DFT results

When an atomic N adlayer on Si-terminated C49-TiSi2(021) (a < c < b) (lateral cell area: 1.36 nm²) is calculated with rev-vdW-DF2 (remark: not checked against measurements; the surface itself rearranges; lies above a mixture of thinner and denser layers in rev-vdW-DF2; may be far too high, as forms that rebuild the surface were set aside), the adlayer formation energy per adsorbate at 11.8/nm², with gas-phase N2 as the reference state is -0.89 eV and the adlayer formation energy per adsorbate at 14.7/nm², with gas-phase N2 as the reference state is -0.91 eV. We ran rev-vdW-DF2 on an adlayer of acac on Rh(111) (1.01 nm² cell, acac: acetylacetonate) (remark: not checked against measurements) and found that its adlayer energy of formation normalized per adsorbate, 1.0 adsorbates per nm², reference gases CH4, H2O and H2 is 4.12 eV, its adlayer energy of formation normalized per adsorbate, 2.0 adsorbates per nm², reference gases CH4, H2O and H2 is 4.03 eV, its adlayer energy of formation normalized per adsorbate, 3.0 adsorbates per nm², reference gases CH4, H2O and H2 is 4.37 eV, its adlayer energy of formation normalized per adsorbate, 4.0 adsorbates per nm², reference gases CH4, H2O and H2 is 4.81 eV and its adlayer energy of formation normalized per adsorbate, 5.0 adsorbates per nm², reference gases CH4, H2O and H2 is 5.17 eV. We ran rev-vdW-DF2 on an adlayer of Me-amd on Sc/Si-terminated ScSi(010) (axes c < a < b) (1.6 nm² cell, Me-amd: N,N'-dimethylacetamidinate) (remark: not checked against measurements; a forced packing, past saturation) and found that its adlayer energy of formation normalized per adsorbate, 4.4 adsorbates per nm², reference gases CH4, NH3 and H2 is 2.93 eV. We ran optB88-vdW//rev-vdW-DF2 on an adlayer of CHC on the Si-terminated (10-12) surface of NbSi2 (lateral cell area: 1.53 nm²) (remark: not checked against measurements; the surface itself rearranges; lies above a mixture of thinner and denser layers in rev-vdW-DF2) and found that its adsorbate formation energy averaged over the layer, 9.8 nm⁻², with chemical potentials set by CH4(g) and H2(g) is 3.15 eV. We ran RPBE//rev-vdW-DF2 on Ru(0001) slab with a CH2CHCH2 adsorbate layer (lateral cell area: 1.02 nm²) and found that its adsorbate formation energy averaged over the layer, 1.0 nm⁻², with chemical potentials set by CH4(g) and H2(g) is 3.03 eV, its adsorbate formation energy averaged over the layer, 2.0 nm⁻², with chemical potentials set by CH4(g) and H2(g) is 3.03 eV, its adsorbate formation energy averaged over the layer, 2.9 nm⁻², with chemical potentials set by CH4(g) and H2(g) is 3.10 eV, its adsorbate formation energy averaged over the layer, 3.9 nm⁻², with chemical potentials set by CH4(g) and H2(g) is 3.23 eV, its adsorbate formation energy averaged over the layer, 4.9 nm⁻², with chemical potentials set by CH4(g) and H2(g) is 3.68 eV and its adsorbate formation energy averaged over the layer, 5.9 nm⁻², with chemical potentials set by CH4(g) and H2(g) is 4.07 eV. When CN adsorbed on Si-terminated tetragonal MoSi2(112) (lateral cell area: 1.24 nm²) is calculated with optB88-vdW//rev-vdW-DF2 (remark: not checked against measurements), the adlayer energy of formation normalized per adsorbate, 0.8 adsorbates per nm², reference gases CH4, NH3 and H2 is 2.16 eV, the adlayer energy of formation normalized per adsorbate, 3.2 adsorbates per nm², reference gases CH4, NH3 and H2 is 2.34 eV and the adlayer energy of formation normalized per adsorbate, 4.8 adsorbates per nm², reference gases CH4, NH3 and H2 is 2.41 eV. When Ir(211) slab with a NH2 adsorbate layer (lateral cell area: 1.09 nm²) is calculated with r²SCAN+rVV10//rev-vdW-DF2 (remark: at best metastable in rev-vdW-DF2), the adsorbate formation energy averaged over the layer, 14.6 nm⁻², with chemical potentials set by NH3(g) and H2(g) is -0.06 eV. We ran RPBE//rev-vdW-DF2 on Mo(110) slab with a C2H5 adsorbate layer (lateral cell area: 1.12 nm²) and found that its adsorbate formation energy averaged over the layer, 0.9 nm⁻², with chemical potentials set by CH4(g) and H2(g) is 1.32 eV, its adsorbate formation energy averaged over the layer, 1.8 nm⁻², with chemical potentials set by CH4(g) and H2(g) is 1.35 eV, its adsorbate formation energy averaged over the layer, 2.7 nm⁻², with chemical potentials set by CH4(g) and H2(g) is 1.37 eV, its adsorbate formation energy averaged over the layer, 3.6 nm⁻², with chemical potentials set by CH4(g) and H2(g) is 1.39 eV, its adsorbate formation energy averaged over the layer, 4.5 nm⁻², with chemical potentials set by CH4(g) and H2(g) is 1.53 eV and its adsorbate formation energy averaged over the layer, 5.3 nm⁻², with chemical potentials set by CH4(g) and H2(g) is 1.58 eV. When an adlayer of CH3O on Si-terminated TaSi2(10-12) (1.53 nm² cell) is calculated with RPBE//rev-vdW-DF2 (remark: not checked against measurements; the surface itself rearranges; may be far too high, as forms that rebuild the surface were set aside), the adlayer energy of formation normalized per adsorbate, 11.8 adsorbates per nm², reference gases CH4, H2O and H2 is 1.49 eV, the adlayer energy of formation normalized per adsorbate, 13.1 adsorbates per nm², reference gases CH4, H2O and H2 is 1.75 eV and the adlayer energy of formation normalized per adsorbate, 13.8 adsorbates per nm², reference gases CH4, H2O and H2 is 2.06 eV. When an adlayer of SiH on the Si-terminated (111) surface of NiSi2 (lateral cell area: 1.15 nm²) is calculated with optB88-vdW//rev-vdW-DF2 (remark: not checked against measurements; lies above a mixture of thinner and denser layers in rev-vdW-DF2), the adsorbate formation energy averaged over the layer, 3.5 nm⁻², with chemical potentials set by SiH4(g) and H2(g) is -0.32 eV. We ran rev-vdW-DF2 on F/Al3Ti(110) adlayer system with atomic F on the Al termination (lateral cell area: 1.4 nm²) (remark: not checked against measurements; the surface itself rearranges) and found that its adlayer formation energy per adsorbate at 12.9/nm², with gas-phase F2 as the reference state is -4.45 eV and its adlayer formation energy per adsorbate at 17.1/nm², with gas-phase F2 as the reference state is -4.39 eV. When an adlayer of atomic N on N-terminated ε-TaN(10-11) (1.12 nm² cell) is calculated with rev-vdW-DF2 (remark: not checked against measurements; the surface itself rearranges), the adlayer formation energy per adsorbate at 7.1/nm², with gas-phase N2 as the reference state is -0.47 eV and the adlayer formation energy per adsorbate at 10.7/nm², with gas-phase N2 as the reference state is 0.16 eV.